DFT results

| formula | space group | theory | result |
|---|---|---|---|
| BaGe2I6 | R-3m | rVV10 | bulk modulus 17 GPa |
| Sc3Zn2Sn | P4/mmm, tetragonal | DFT-LDA | density of states within about 0.2 eV of the Fermi level 0.713 states/eV per atom |